DFT results

Crystal, Symmetry, Case, Theory, Remark, Result
Na2US3, #12, "(010)-oriented surface, film 17.8 angstroms in thickness", r²SCAN, -, magnetization M 0.3 μB/atom
Y3Sc2Sb3, #193, "lanthanum replacing yttrium, 16.7% La-doped", r2SCAN+SOC, -, electronic density of states near the Fermi level (within about 0.4 eV) 0.802 states/eV per atom
ZrAg2In, #225, -, r²SCAN, -, a-axis length 6.758 Å
TaPO5, #129, "neutral phosphorus vacancy, 28-atom host supercell, chemical potentials taken from the elemental phases", MACE-MPA-0 (machine-learned potential), -, E_form 15.2 eV
MgNiO3, #148, "(0001)-oriented surface, film 18.0 angstroms in thickness", TASK, doubtful: the cell may not be fully relaxed, calculated direct band gap 1.194 eV
Na2Nb2Se3S, P3m1, "neutral Na vacancy (next to 3 S and 3 Se), 32-atom cell", r²SCAN, -, average outward movement of the atoms coordinating the defect site 0.008 Å; maximum atomic displacement in the host lattice 0.028 Å
MgSO4, #141, "(110)-oriented surface, film 9.3 angstroms in thickness", r²SCAN, -, surface formation energy 0.5 J/m2
BaSc2As2, I4/mmm, -, r²SCAN, -, electronic density of states near the Fermi level (within about 0.2 eV) 0.949 states/eV per atom